Simulation summary

Calculations on the surface reaction Al(CH₂CHCH₂)I_ads → AlI_ads + CH₂CHCH₂_ads at the Al/Rh-terminated (110) surface of RhAl with RPBE//rev-vdW-DF2 (remark: this method puts whole depositions too far uphill) yield a reaction energy (each species adsorbed separately) of -0.50 eV.